DFT results

PBEsol+SOC run on tetragonal PtNi2 (space group I41/amd) finished: density of states within about 0.4 eV of the Fermi level = 1.550 states/eV per atom, largest spin moment on one atom = 0.638 μB, largest orbital moment on one atom, in size = 0.086 μB
LDA run on infinite-layer SrCuO2 (space group P4/mmm) finished: density of states within about 0.4 eV of the Fermi level = 0.229 states/eV per atom
mBEEF run on tetragonal La2AuZn4Al3 (space group P-4m2) finished: density of states within about 0.4 eV of the Fermi level = 0.474 states/eV per atom
PBEsol run on trigonal UV2O6 (space group P-31m), neutral H in an interstitial position (H(i)), 27 atoms per supercell (remark: doubtful) finished: density of states within about 0.4 eV of the Fermi level = 0.711 states/eV per atom, spin polarisation near the Fermi level = 90.17 %
LDA run on monoclinic TiCu6Al6 (space group C2/m), neutral Cu antisite on the Al site (Cu(Al)) (site 1 of 3), 26 atoms per supercell finished: density of states within about 0.4 eV of the Fermi level = 0.359 states/eV per atom
r2SCAN+SOC run on cubic CaPt4Ag (space group F-43m) (remark: doubtful) finished: density of states within about 0.4 eV of the Fermi level = 0.495 states/eV per atom
r2SCAN+rVV10 run on cubic Ti2RuRh (space group Fm-3m), neutral Ti monovacancy (V(Ti)), 32 atoms per supercell (remark: doubtful) finished: density of states within about 0.4 eV of the Fermi level = 0.760 states/eV per atom
r²SCAN run on hexagonal GdRu3B2 (space group P6/mmm), Al-on-B substitution (Al(B)), 1-in-12 replacement finished: density of states within about 0.4 eV of the Fermi level = 0.631 states/eV per atom, spin polarisation near the Fermi level = 20.91 %, net spin moment of the cell = 38.36 μB, largest spin moment on one atom = 7.205 μB
PBEsol run on cubic V6MoFe (space group Pm-3), neutral Fe monovacancy (v(Fe)), 32 atoms per supercell finished: density of states within about 0.4 eV of the Fermi level = 1.213 states/eV per atom
PBEsol run on Nb3S4 (space group P63/m) finished: density of states within about 0.4 eV of the Fermi level = 0.402 states/eV per atom
HSE06 run on Pd4Cu3As (space group I4/mmm), Ge substituting for As, 1 in 4 finished: density of states within about 0.4 eV of the Fermi level = 0.283 states/eV per atom
vdW-DF2 run on La3Ir2 (space group R-3), Sr substituting for La (10-fold site), 11.1% Sr finished: density of states within about 0.4 eV of the Fermi level = 0.710 states/eV per atom